Simulation summary

## monoclinic HfO2(001) sandwiched between TaN(001) electrodes, Hf atom (bonded to 5 O at 1.99 to 2.25 Å and 1 Cl at 2.52 Å; bonded to the added Cl; 3.5 Å into the monoclinic HfO2(001) from the electrode's outer plane) at Cl on O's site (2.2 Å into the monoclinic HfO2(001) from the electrode's outer plane) in a stack
PBEsol ΔSCF on r²SCAN geometries results
remark: atoms' shifts narrowly missed their lab check; one small model of the interface; the stack has a lower, rebuilt form; a final state screened by an electron from the metal, up to 1 eV under the poorly screened one; the oxide's binding energies are probably too high
difference of the Hf 4f binding energy from that of gaseous HfF4 (the solid's counted from the Fermi level, and the gas's from the vacuum level): -8.42 eV

## monoclinic-phase HfO2(010) between two Pt(111) electrodes, Hf atom (bonded to 5 O at 1.99 to 2.25 Å, 1 F at 2.11 Å and 1 Pt at 3.20 Å; bonded to the added F; 3.0 Å into the monoclinic HfO2(010) from the electrode's outer plane) at F on O's site (2.4 Å into the monoclinic HfO2(010) from the electrode's outer plane) in a stack
r²SCAN ΔSCF results
remark: atoms' shifts narrowly missed their lab check; one small model of the interface; the oxide's binding energies are probably too high
difference of the Hf 4f binding energy from that of gaseous HfF4 (the solid's counted from the Fermi level, and the gas's from the vacuum level): -8.80 eV